r²SCAN gives RbCd2BO3BrCl (space group R3, no. 146) an atomic volume of 26 Å3/atom.
r²SCAN predicts that IrSb (space group P6_3/mmc, no. 194) (+1.2% strain applied along the [1-100] axis) has an atomic volume of 20 Å3/atom.
LDA predicts that SrPdO3 (space group C2/m, no. 12) (under biaxial strain of -1% in the (010) plane) has an atomic volume of 13 Å3/atom.
PBEsol gives HfZrSn2Se8 (space group I-4m2, no. 119) a wavenumber of the lowest-lying optical phonon at the Brillouin zone centre (negative if imaginary) of -58.37 1/cm.